{"compound": "CoAgZn2", "space_group": "P4/mmm, tetragonal", "system": "ε_biax = +1% in the (001) plane", "method": "PW91", "remark": "without LO-TO splitting", "highest optical phonon frequency at Γ [1/cm]": 225}
{"compound": "Si5Ge3Sn2", "space_group": "R3m, rhombohedral", "method": "PET-OMAD-S (machine-learned potential)", "incompressibility [GPa]": 67}
{"compound": "V3WC4", "space_group": "Pm-3m, cubic", "method": "DFT-PBE", "atomic volume [Å3/atom]": 9.4}
{"compound": "Hg4CBr4", "space_group": "I4/mmm, tetragonal", "system": "same cell size and shape as Cd4CBr4", "method": "DFT-PBE", "remark": "doubtful", "density of states N(E) averaged over approximately E_F ± 0.2 eV [states/eV per atom]": 0.167}